DFT results

Task: estimate the r²SCAN result for brittle cleavage along a (111) sheet of As solutes occupying Si lattice sites in elemental silicon [Fd-3m] (1.95 As per nm² or 1 per 4 primitive cells of the plane, neutral cell, cut between atomic planes 2.36 Å apart) (remark: not checked against measurements).
Answer: change in unrelaxed cleavage energy per As atom with respect to the pristine crystal -1.63 eV, critical cleavage stress σ_c for rigid separation 19.1 GPa and relative shift of the maximum traction from the pure-crystal value -14.0 %